First-principles data

Calculations on an O-vacancy defect with NH added, near the a-SiO<sub>2</sub>/a-InGaZnO<sub>4</sub> heterointerface (at a depth of 0.7 Å in amorphous InGaZnO<sub>4</sub> from interface 2) with TASK (remark: one site in one model; shallow levels aren't counted) yield a stable charge state at the VBM of amorphous InGaZnO<sub>4</sub> of 2 e and an equilibrium charge state at E<sub>F</sub> = E<sub>C</sub> in a-InGaZnO<sub>4</sub> of 0.00 e.

Calculations on interstitial N near the a-Al<sub>2</sub>O<sub>3</sub>/a-InGaZnO<sub>4</sub> interface (1.1 Å into the amorphous InGaZnO4 from interface 1, bonded to 1 Ga + 2 O at charge +3, bonded to 1 Al + 1 Ga + 1 O + 1 Zn at charge -1) with DFT-HSE06 (remark: one site in one model; shallow levels aren't counted; a more oxidized form may be more stable) yield a stable charge state at the VBM of amorphous InGaZnO<sub>4</sub> of 3 e and an equilibrium charge state at E<sub>F</sub> = E<sub>C</sub> in a-InGaZnO<sub>4</sub> of 0.00 e.